Calculated properties

At the MS-B86bl level, Al6N2P2SbAs [P1] (remark: doubtful: it includes the strain energy of another functional's geometry) shows an energy of mixing from Al3NPSb and Al3NPAs in the Cm structure of 11.08 meV/atom.